First-principles data

| Formula | Case | Functional | Remark | log10 of the net rate per site in s⁻¹ at 250 °C, ignoring competing reactions | log10 of the net rate per site in s⁻¹ at 400 °C, ignoring competing reactions | log10 of the net rate per site in s⁻¹ at 550 °C, ignoring competing reactions |
|---|---|---|---|---|---|---|
| a-SiO2 with a surface OH coverage of 4.1 per nm² | reaction O-H* + MoCl5 → O-MoCl4* + HCl at a full inhibitor layer of CF3COOH (bound by CF3COOH + OH* → C2O2F3* + H2O; 3.4 per nm²), 1.45 nm² periodic slab, gas held at 10 Pa | transition-state theory on optB88-vdW//r2SCAN+rVV10 | not checked against measurements; a higher saddle may lie on the way; one patch of a glass that a learned potential made; the slab has a lower form; with estimated vibrations | -16.7 | -13.1 | -10.8 |